DFT results

When F on N's site with added H near the interface of Si3N4 on the polar faces of GaN (6.1 Å into the GaN from interface 1, the Ga face, (0001), of GaN against Si3N4) is calculated with HISS (remark: one site in one model; shallow levels aren't counted), the stable charge with the Fermi level at the VBM of GaN is 3 e and the stable charge with the Fermi level at the CBM of GaN is 1 e.